First-principles data

## orthorhombic CoPd2Te2 [Ibam, orthorhombic], double counting: fixed, bands: r2scan, kelvin: 600
r²SCAN+DMFT at 600 K with a fixed double counting results
magnetic ions' share of the states at the poorer edge of the gap by DMFT, taken as 0 if there is no gap or a wide band sets it: 0.00 %

## rhombohedral Y2GeS [R-3m, rhombohedral]
r²SCAN+rVV10 results
density: 5.02 g/cm³
energy above competing phases: 37 meV/atom
cohesive energy: 5.67 eV/atom
states at Fermi level: 0.18 per eV per atom